Calculated properties

Formula  Symmetry  Case  Method  Bader charge of the Li atom (defect charge +1) [e]
MgAl2O4 spinel  Fd-3m  interstitial Li  DFT (r2SCAN)  0.88
Aurivillius-phase SrBi2Ta2O9  Cmc21  interstitial Li  DFT (r2SCAN)  0.88